Q: What does DFT-PBEsol give for VCo3 [I4/mmm]?
A: The compression modulus is 234 GPa.